Simulation summary

1. C5Cl5 [Cm]: r2SCAN+rVV10 average volume per atom 19.4 A^3/atom